Calculated properties

PtS (space group P63mc) by r2SCAN meta-GGA → electronic density of states near the Fermi level (within about 0.2 eV) 0.747 states/eV per atom, Fermi velocity averaged over the Fermi surface 4.421 10⁵ m/s, total energy with respect to the P42/mmc structure 498.5 meV/atom